With DFT (PBE), we obtain for hcp Re a D(E) averaged from about 0.2 eV below to about 0.2 eV above E_F of 0.862 states/eV per atom and a mean carrier speed at the Fermi energy of 5.364 10⁵ m/s. Calculations on TiVMnFe (space group P4mm) (at 10 GPa) with WC (remark: doubtful: the average over energy may be far from the value at the Fermi level itself, and can even change the other way) yield a D(E) averaged from about 0.2 eV below to about 0.2 eV above E_F of 0.278 states/eV per atom. With DFT (r2SCAN), we obtain for orthorhombic AuCoNbY (space group Amm2, orthorhombic) (-1.5% uniaxial strain along [001]) a D(E) averaged from about 0.2 eV below to about 0.2 eV above E_F of 0.472 states/eV per atom, a mean carrier speed at the Fermi energy of 3.789 10⁵ m/s, a ΔE vs. the undeformed cell of 0.684 meV/atom and a uniaxial normal stress (compression negative) of -0.609 GPa. Calculations on tetragonal PdCo2Fe (space group P4mm, tetragonal) (+3.6% biaxial strain in the (110) plane, other dimensions held) with DFT (PBEsol) yield a D(E) averaged from about 0.2 eV below to about 0.2 eV above E_F of 0.937 states/eV per atom, a mean carrier speed at the Fermi energy of 3.170 10⁵ m/s, a spin polarization near E_F of -63.61 % and a maximum site-projected spin moment of 2.930 μB. Calculations on hexagonal ReMoSe4 (space group P-6m2, hexagonal) (at 3 GPa) with rev-vdW-DF2 yield a D(E) averaged from about 0.2 eV below to about 0.2 eV above E_F of 0.537 states/eV per atom. With DFT (PBE), we obtain for orthorhombic ordered Ta0.5Nb0.5O2 (space group Cmmm, orthorhombic) a D(E) averaged from about 0.2 eV below to about 0.2 eV above E_F of 0.486 states/eV per atom. With DFT (PBE), we obtain for cubic InAu (space group Pm-3m, cubic) a D(E) averaged from about 0.2 eV below to about 0.2 eV above E_F of 0.424 states/eV per atom and a relative total energy (P4/mmm phase taken as zero) of 14.25 meV/atom. Calculations on rock-salt SnSb with DFT (r2SCAN) yield a D(E) averaged from about 0.2 eV below to about 0.2 eV above E_F of 0.389 states/eV per atom and a mean carrier speed at the Fermi energy of 14.43 10⁵ m/s.